Crystal; Symmetry; System; Method; Remark; Result
NaLiCuPS4; I-4, #82; -; DFT (LDA); doubtful; harmonic average of the effective mass of holes over crystal directions 1.599 mₑ
CsMgInBr2Cl4; C2; -; DD-r2SCANH; -; theoretical bandgap energy 6.70 eV
Ca2CuO3; Immm, #71; +0.5% uniaxial strain parallel to [001]; mBEEF; -; mean density of states in a window of roughly ±0.2 eV centred on E_F 0.116 states/eV per atom
Pd9CdIn2; P-3m1, #164; -; DFT (PBEsol); -; E_form -0.38 eV atom⁻¹